Calculated properties

When potassium calcium iodide in No. 148 is calculated with r²SCAN+rVV10, the net moment is 0.00 μB per atom.